DFT results

compound, space group, case, method, remark, result
clean 2×1 Si(001) with all top-layer sites occupied by antimony, -, "reaction C (adatom) + Sb (top layer) → C (top layer) + Sb (adatom) (incorporation of an adatom), 2.36 nm² cell", r²SCAN+rVV10, a structure isn't fully relaxed, average bond length between the C adatom and the host atoms 2.08 Å
amorphous Si3N4 with surface densities of 4.3 NH2 and 4.3 NH per nm², -, "MoO2Cl2 adsorbed on a full inhibitor layer of pivalic acid (bound by tBuCOOH + NH2* → C5H9O2* + NH3; 3.4 per nm²), less one molecule per cell,, 1.16 nm² cell, gas at 10 Pa", transition-state theory on rev-vdW-DF2//r²SCAN+rVV10, not checked against measurements; one patch of a glass that a learned potential made; the slab has a lower form; with estimated vibrations, "log10(θ) at adsorption-desorption equilibrium for the intact molecule, 400 °C, reactions ignored -8.7"
the hcp Ru(0001) / one sheet of 2H-MoS2 / hcp Ru(0001) junction, -, "listed from the bottom up, matched at 4:3:4 surface cells, strained by up to 1%, each crystal's close-packed rows turned from the last one's by 30° then 30°, taking the sheet's zigzag rows", LAK + Landauer transport, the same calculation in r2SCAN missed its lab check on sharp joins of pure metals; an idealized interface, resistance–area product (RA) 1.96 fΩ m²; mean probability of electron backscattering at the interface 76.8 %; Landauer conductance per unit area 0.3921 ×10¹⁵ S/m²
reaction Ru(chd)* → Ru(cyclo[CH2CHCHCHCHCH])* + H* on Ru(10-11), -, "chd: 1,3-cyclohexadiene", r²SCAN+rVV10//rev-vdW-DF2, this method puts whole depositions too far uphill, ΔE_r (each adsorbed species calculated separately) -0.79 eV
isolated neutral I–Re atom pair, -, lowest electronic state found, scalar-relativistic r²SCAN, -, energy spacing of the two most stable electronic configurations identified at an interatomic distance of 1.1 Å 0.86 eV; energy spacing of the two most stable electronic configurations identified at an interatomic distance of 1.2 Å 0.82 eV; energy spacing of the two most stable electronic configurations identified at an interatomic distance of 1.3 Å 0.47 eV; energy spacing of the two most stable electronic configurations identified at an interatomic distance of 1.4 Å 0.71 eV; energy spacing of the two most stable electronic configurations identified at an interatomic distance of 1.5 Å 0.12 eV; energy spacing of the two most stable electronic configurations identified at an interatomic distance of 1.6 Å 0.03 eV
InGaZnO4 in a low-density amorphous state at 4.75 g/cm³, -, "In atom (bonded to 5 O; 2.64 Å from the defect) at interstitial H (charge +1; as a hydroxyl; nearest metals Zn at 2.3 Å, Zn at 2.4 Å, In at 2.6 Å, Zn at 2.7 Å and Ga at 2.9 Å)", LAK on r²SCAN geometries, "such values missed their lab check, which had only other elements; a learned potential made the glass", C_Q (e²qQ/h) of ¹¹⁵In 265 MHz
"NH3 adsorbed on GaAs(100)-(2×2), ending in As-S pairs", -, "coverage 0.78 per nm², intact", r²SCAN+rVV10, -, energy cost of deforming the surface to its adsorbed geometry 0.24 eV; E(adsorbate in adsorbed geometry) − E(relaxed free adsorbate) 0.00 eV; adsorbate-surface interaction energy E_int at the adsorbed geometry -0.77 eV; non-local van der Waals contribution to the adsorption energy -0.14 eV; change in zero-point energy upon adsorption 0.09 eV; highest harmonic vibrational frequency of the adsorbate 3570 cm^-1
orthorhombic ruthenium diboride, -, axes a < c < b, r²SCAN + Boltzmann transport with electron-phonon scattering, this method missed its lab check, "phonon-limited electrical resistivity along a at 295 K 27.4 μΩ-cm; electron-phonon resistivity at 295 K along [010] 23.4 μΩ-cm; electrical resistivity due to phonon scattering at 295 K, current along c 39.4 μΩ-cm; phonon-limited electrical resistivity at 295 K from the direction-averaged conductivity 28.7 μΩ-cm; phonon-limited electron mean free path at 295 K, calculated as ρλ divided by the phonon-limited resistivity 7.17 nm"
zinc-blende InAs, F-43m, "Sn on In's site, charge +1, no free-carrier scattering, 1e20 defects/cm³", HSE06 (partly with r²SCAN force constants) + T-matrix and Boltzmann transport, the same calculation in r2SCAN missed its lab check on dopants that give free carriers; the defect's scattering is probably a little low, lattice thermal conductivity κ_L at room temperature including only the force-constant perturbation of the defect 25.1 W/(m·K)
barium titanate, "P4mm, tetragonal", tetragonal perovskite structure, PBEsol, "in r2SCAN the structure is unstable, or nearly so, even before it's strained", lattice constant a 3.956 Å; c-axis length 4.046 Å
"(001)-oriented silicon (2×1 surface, bare apart from the active site)", -, "band of the Ge-H stretch of GeH bonded to three Si (2 modes per cell) at the reacting site before the step H* + H* → H2(g) (at neighbouring atoms of two dimers in one row (Ge-H and Ge-H)), 2.4 nm² cell", r²SCAN+rVV10, -, ω_harm (intensity-weighted mean) 2069 cm^-1; anharmonic vibrational frequency in the Morse approximation 1989 cm^-1; harmonic frequency with H replaced by D 1473 cm^-1
normal spinel magnesium aluminate, -, "F atom occupying an O lattice site, with the pure elements as reservoirs", HSE06, not checked against measurements, defect formation energy at mid-gap -0.14 eV; stable charge state q at midgap E_F 1 e; formation energy in the +1 charge state with the Fermi level at the valence band maximum -3.73 eV
amorphous SnO2, -, "reaction Sn-O + HF → Sn-F + H-O of one molecule with one Sn-O bond, lowest found in a search over such bonds", r²SCAN+rVV10, this method missed its lab check on reaction energies; a learned potential made the glass; the search is unsure in glasses with a metal; the attacked bond doesn't fully break, "ΔE_rxn (vs. free molecule + empty glass, negative = favourable) -1.84 eV"
adlayer of CH3O on the Si termination of C54-structured TiSi2(111), -, 1.36 nm² cell, rev-vdW-DF2, not checked against measurements; the surface itself rearranges, "average formation energy per adsorbate at a coverage of 2.9 nm⁻², relative to gas-phase CH4, H2O and H2 -0.05 eV; average formation energy per adsorbate at a coverage of 5.9 nm⁻², relative to gas-phase CH4, H2O and H2 -0.01 eV; average formation energy per adsorbate at a coverage of 7.3 nm⁻², relative to gas-phase CH4, H2O and H2 0.04 eV; average formation energy per adsorbate at a coverage of 8.1 nm⁻², relative to gas-phase CH4, H2O and H2 0.06 eV; average formation energy per adsorbate at a coverage of 8.8 nm⁻², relative to gas-phase CH4, H2O and H2 0.09 eV"
ordered Hf0.5Zr0.5O2, "Pc, monoclinic", "hafnium–oxygen divacancy, polar orthorhombic phase, Hf and Zr in alternate (001) planes, charge -1, spin 1/2, on the O site with 2 Hf and 1 Zr at a mean 2.11 Å, about C1 symmetry, nucleus: Hf with 8 O at 2.05 to 2.70 Å, 2.7 Å from the atom with the most spin", HSE06, this charge is never the stable one; the isotropic part lacks core polarization, ¹⁷⁷Hf isotropic hyperfine parameter a_iso -8.51 MHz; ¹⁷⁷Hf anisotropic hyperfine parameter b (A∥ = a + 2b) -0.42 MHz
atomic H on the Pt(111) surface, -, "2.1 H atoms/nm², most stable site", rev-vdW-DF2, -, signed vertical distance of H above the clean slab's top atoms 1.68 Å; shortest H–Pt distance 1.56 Å; net Bader charge of H 0.04 e
reaction Ti(CH3CH(CH3)O)3(NH)* → Ti(CH3CH(CH3)OH)(CH3CH(CH3)O)2N* on N/Ti-terminated TiN(100), -, -, harmonic transition-state theory on RPBE//rev-vdW-DF2, "no saddle, and the path may rise further", log10 of the forward rate constant in s⁻¹ at 200 °C -2.8; log10 of the forward rate constant in s⁻¹ at 300 °C -0.2; log10 of the forward rate constant in s⁻¹ at 400 °C 1.6; base-10 logarithm of the reverse reaction rate constant in s⁻¹ at 300 °C 10.7
gaseous YCl3(NCMe), -, name: (acetonitrile)trichloroyttrium, ωB97M-V without VV10//ωB97X-D3(BJ), not checked against measurements, static isotropic electronic polarizability α_iso 16.4 Å³
NO* on Ni(111), -, -, r²SCAN+rVV10//rev-vdW-DF2, the same calculation in rev-vdW-DF2 missed its lab check, "adsorption energy (negative values indicate binding) -2.56 eV; reaction energy to form it from the gases NH3, H2O and H2 1.90 eV"
hydroxylated anatase TiO2(001) surface (4.7 terminal OH/nm²), -, "Ti atom (in Cl2HOTi; bonded to O and 2 Cl, and to 2 O of the surface) of the adsorbed product of the step O-TiCl3* + H2O → O-TiCl2(OH)* + HCl (earlier: TiCl4 binds at O-H and loses Cl as HCl), coverage 0.78 per nm²", r²SCAN ΔSCF on r²SCAN+rVV10 geometries, "its lab check passed, but had no case like this; the real surface's full reconstruction is left out; the product may have lower forms; less sure, as electrons probably drifted into a level that the hole pulls down; less sure for a transition metal in a compound", Ti 2p3/2 binding energy shift relative to the substrate peak -0.01 eV; ΔBE_final(Ti 2p3/2) vs. substrate peak 0.37 eV
parallel-plate capacitor of wurtzite-type Al0.75Y0.25N(0001) with both Cu(111) plates grounded, -, "8 cation planes thick, ordered alloy with zigzag chains of the rarer cation, fcc Cu strained to fit the film, abrupt single-domain model", r²SCAN+rVV10, not checked against measurements, film-center-to-bulk ratio of out-of-plane polarization 100 %
"AlH(CH3)2 on the Al-precovered (12.8 atoms nm⁻²), Al/Ni-terminated NiAl(110) surface", -, 0.94 nm² cell, optB88-vdW//rev-vdW-DF2, the same calculation in rev-vdW-DF2 missed its lab check on clean surfaces, "adsorption energy (negative values indicate binding) -1.43 eV; E_ads − E_ads(clean surface), positive if weaker 0.29 eV"
amorphous SiO2 with 4.1 OH per 100 Å² of surface, -, "reaction O-H* + SiMe2(tBu)(NMe2) → O-SiMe2(tBu)* + HNMe2 (SiMe2(tBu)(NMe2) = (tert-butyl)(dimethylamino)dimethylsilane), 1.45 nm² cell, gas at 10 Pa", transition-state theory on ωB97M-V//r²SCAN+rVV10, r2SCAN+rVV10 missed its lab check on sticking probabilities; a lower path may exist; one patch of a glass that a learned potential made; the slab has a lower form, "log10 of the site-normalized net reaction rate in s⁻¹ at 150 °C, with competing channels neglected -0.9; log10 of the site-normalized net reaction rate in s⁻¹ at 250 °C, with competing channels neglected -1.4; log10 of the site-normalized net reaction rate in s⁻¹ at 350 °C, with competing channels neglected -1.7; log10 of the site-normalized net reaction rate in s⁻¹ at 450 °C, with competing channels neglected -1.9"
gaseous RuF2Cl⁺, -, "quintet, cation of: chlorodifluororuthenium", ωB97X-D3(BJ), a ground state's spin is unsure, ZPVE 0.156 eV
gaseous SiH(NH2), -, name: amidohydridosilicon, binary-encounter-Bethe (BEB) theory on Hartree-Fock orbitals with an ωB97M-V threshold, not checked against measurements, total ionization cross section at an incident electron energy of 70 eV 6.60 Å²; total ionization cross section at an incident electron energy of 100 eV 6.19 Å²; total ionization cross section at an incident electron energy of 200 eV 4.67 Å²; total ionization cross section at an incident electron energy of 500 eV 2.64 Å²; total ionization cross section at an incident electron energy of 1000 eV 1.58 Å²
an isolated pair of neutral Mg and Ge atoms, -, "lowest electronic state found, spin-unrestricted", scalar-relativistic CCSD(T), unlike r2SCAN's, net number of unpaired electrons at 0.9 Å 0.00
amorphous Al2O3 with 7.2 OH per nm², -, "surface O atom (bonded to 3 Al, and to Ta of the adsorbate; 1.7 Å below the adsorbate-free surface's top heavy atom) beside intact adsorbed TaF5, coverage 0.90 per nm²", r²SCAN on r²SCAN+rVV10 geometries, "one small patch, and a learned potential made the glass; the surface is metastable, as it has a lower form; a bond of the surface opens", ground-state partial charge on O from Bader analysis -1.56 e; atoms-in-molecules (AIM) charge on O with the core vacancy present and its charge counted -0.92 e
gas-phase ion-pair formation e⁻ + NHSiMe3 → SiMe3⁺ + NH⁻ + e⁻, -, parent molecule: trimethylsilylaminyl radical, r²SCAN-D4//ωB97X-D3(BJ), not checked against measurements, reaction threshold energy from thermochemistry at 0 K 9.83 eV
gas-phase dissociation Cu(nacnac)(NH3)⁻ (in loosely held pieces) → Cu(NH3)⁻ + nacnac, -, "nacnac: N,N'-dimethyl-2,4-pentanediiminato", ωB97M-V//ωB97X-D3(BJ), not checked against measurements; the ion is at best metastable; a dipole-bound anion wouldn't show in this basis, dissociation energy D_0 2.83 eV
La7Pd3, P63mc, r2SCAN structure, r²SCAN + SOC + Boltzmann transport with a constant mean free path, not checked against measurements, "transverse orbital magnetoresistance ratio averaged over three axes for field times mean free path of 100 T nm 4.9 %; transverse orbital magnetoresistance ratio averaged over three axes for field times mean free path of 1000 T nm 130 %; longitudinal orbital MR (three-axis average, field × mean free path = 100 T nm) 2.2 %; longitudinal orbital MR (three-axis average, field × mean free path = 1000 T nm) 37 %"
the gas-phase dissociative electron attachment e⁻ + MnOCl2 → MnCl2 + O⁻, -, -, PBE0-D3(BJ)//ωB97X-D3(BJ), not checked against measurements, reaction threshold energy from thermochemistry at 0 K 0.92 eV
cobalt aluminide, "Pm-3m, cubic", "freestanding 1.2-nm-thick (110)-oriented thin film, 6 atomic layers, with 8.9 N atoms/nm² adsorbed in an ordered layer on the top face, 300 K, current along [1-10]", r²SCAN on rescaled PBEsol geometries, not checked against measurements, ballistic conductance per unit width at E − E_F = -0.2 eV 6.42 G₀/nm; ballistic conductance per unit width at E − E_F = -0.1 eV 6.14 G₀/nm; ballistic conductance per unit width at E − E_F = +0.1 eV 4.97 G₀/nm; ballistic conductance per unit width at E − E_F = +0.2 eV 6.69 G₀/nm